Compound  System  Method  Ground-state partial charge on arsenic from Bader analysis [e]  As Bader charge variation ΔQ with respect to the perfect lattice [e]
zinc blende gallium(III) arsenide  (V_{As} + V_{Ga}) complex, charge 0, atom: As with 3 Ga at 2.41 to 2.44 Å, 2.2 Å from the defect  DFT (r2SCAN)  -0.52  0.15